Simulation summary

Q: What does r2SCAN+rVV10 give for Ba3CaRu2O9 (space group P63/mmc) (remark: not the ground state)?
A: The largest local spin magnetic moment μ_spin is 1.114 μ_B.

Q: What does r²SCAN give for a Zn-for-In substitution in Ca3Pt8In (space group R3m) (substitution level 1/4)?
A: The a-axis lattice constant is 5.386 Å, the lattice parameter c is 26.36 Å, the doped-site bond distance d_avg, averaged over the 16 nearest neighbours is 3.163 Å and the change in cell volume per atom is -0.325 %.

Task: estimate the r²SCAN result for the neutral P self-interstitial in Na3POS3 (space group Cmc21) (32-atom host supercell, chemical potentials taken from the elemental phases).
Answer: energy of formation 1.9 eV

Task: estimate the r²SCAN result for Bi substituting for Te in Hg3SeTe2 (space group Imm2) (1 in 10).
Answer: a-axis lattice constant 4.547 Å, b-axis length 13.70 Å, lattice parameter c 6.464 Å, doped-site bond distance d_avg, averaged over the 4 nearest neighbours 2.813 Å and change in cell volume per atom 0.357 %

Task: estimate the GGA-PBEsol result for a Pt3Ag2(110) slab (space group I4/mmm) (7.8 Å thick film).
Answer: calculated E_gap 0.0 eV

Task: estimate the mBEEF result for Cl substituting for Mg in MgC2 (space group P42/mnm) (1 in 16).
Answer: M_tot per cell 1 μ_B and largest local spin magnetic moment μ_spin 0.310 μ_B

Task: estimate the r2SCAN+D4 result for a neutral Cl vacancy in LiAgCl2 (space group P-4m2) (32-atom host supercell, chemical potentials taken from the elemental phases) (remark: doubtful: it includes the strain energy of another functional's geometry).
Answer: energy of formation 3.7 eV

Task: estimate the r²SCAN result for a neutral Be vacancy in BeCdSn2As4 (space group I-42m) (32-atom host supercell).
Answer: average outward breathing displacement of the defect's nearest neighbours -0.149 Å and maximum host-atom displacement 0.177 Å

Task: estimate the rev-vdW-DF2 result for Pt substituting for Rh (14-fold site) in Mg5Rh4Bi (space group P4/mmm) (1 in 16).
Answer: N(E) within ~0.4 eV of EF 0.499 states/eV per atom

Task: estimate the r²SCAN result for a neutral Mg vacancy (next to 12 Co and 4 Mg) in Mg3NbCo8 (space group P3m1) (36-atom cell) (remark: doubtful).
Answer: M_tot per cell 36.92 μ_B

Q: What does HSE12s give for a RbAlO2(110) slab (space group I-42d) (4.0 Å thick film)?
A: The calculated E_gap is 4.1 eV.

Task: estimate the HSE06 result for SrPd3Cu2 (space group P6/mmm).
Answer: calculated E_gap 0.0 eV

Q: What does r²SCAN give for a neutral Zn vacancy (6-fold site) in Sr3Zn8Ga3 (space group C2/m) (28-atom host supercell)?
A: The N(E) within ~0.4 eV of EF is 0.384 states/eV per atom.

Task: estimate the GGA-PBEsol result for a Ca-for-Ru substitution in CsCl-type RuSi (substitution level 1/16).
Answer: energy of substitution 4.0 eV

Task: estimate the GGA-PBEsol result for Co4W2Si3Ge (space group Amm2).
Answer: longitudinal wave speed cL in a polycrystal 5.717 km/s, transverse sound velocity vt of the polycrystalline aggregate 2.717 km/s and Debye temperature (elastic) 393.6 K

Task: estimate the GAM result for a nanosheet of Zr2VS4Te2 (space group Cm) (1 monolayer).
Answer: N(E) within ~0.2 eV of EF 0.566 states/eV per atom, spin polarization P close to the Fermi level 80.27 % and largest local spin magnetic moment μ_spin 1.695 μ_B

Q: What does r²SCAN give for a neutral Zn vacancy (next to 3 S and 1 Te) in Zn2STe (space group R3m) (32-atom cell, from the pure elements) (remark: doubtful)?
A: The energy of formation is 2.7 eV.

Q: What does MACE-MPA-0 (machine-learned potential) give for a ZrPd2Cu(100) slab (space group Pmmn) (9.1 Å thick film)?
A: The surface energy σ is 1.4 J/m².

Task: estimate the HSE06 result for a Se-for-O substitution (site 1 of 5) in BaMgTe2O7 (space group Ama2) (substitution level 1/28).
Answer: energy of substitution 2.9 eV

Task: estimate the r2SCAN+D3(BJ) result for a Nb-for-Zr substitution (next to 6 S) in Zr2Sn3S7Se3 (space group P1) (substitution level 1/4).
Answer: M_tot per cell 1 μ_B and largest local spin magnetic moment μ_spin 0.466 μ_B

Task: estimate the HSE06 result for an IrRh2Pt(110) slab (space group P4/mmm) (3.8 Å thick film) (remark: doubtful: it includes the strain energy of another functional's geometry).
Answer: surface energy σ 2.6 J/m²

Task: estimate the r2SCAN+SOC result for a W-for-Mo substitution (site 2 of 3) in NbVMo6 (space group P4/mmm) (substitution level 1/24).
Answer: N(E) within ~0.4 eV of EF 0.510 states/eV per atom

Q: What does GGA-PBEsol give for Mg substituting for Ni in ilmenite NiTiO3 (space group R-3) (1 in 8) (remark: not the ground state)?
A: The M_tot per cell is 14 μ_B and the largest local spin magnetic moment μ_spin is 1.508 μ_B.

Task: estimate the WC result for Cs2N3Br (space group P4/mbm).
Answer: calculated E_gap 4.0 eV